Calculated properties

Task: estimate the r²SCAN+rVV10 result for 4-atom Au cluster on clean Si(100), p(2×2) asymmetric-dimer reconstruction (unreacted with the surface) (remark: this method missed its lab check; may include a change of the surface itself; rests on an intact structure that is metastable against reacting with the surface).
Answer: energy of the heaped or upright form less the flat-lying form 0.80 eV